Simulation summary

In3Se4 (C2/m), (110) surface, 7.6 Å film | HSE03 | work function 4.4 eV
CsCaSbCl₆ (P312, no. 149), Pb-on-Sb substitution, dopant: Pb, 16.7% | DD-PBE0 | net spin moment of the cell 1 μB | largest spin moment on one atom 0.092 μB
TiC₂O₆ (P2₁/c, no. 14) | mBJ | calculated widest gap near the Fermi level 3.053 eV | calculated gap between filled and empty levels 3.053 eV
NaAlSi (P4/nmm, no. 129), Ge-on-Si substitution, 1/8 substitution | LAK | density of states within about 0.4 eV of the Fermi level 0.095 states/eV per atom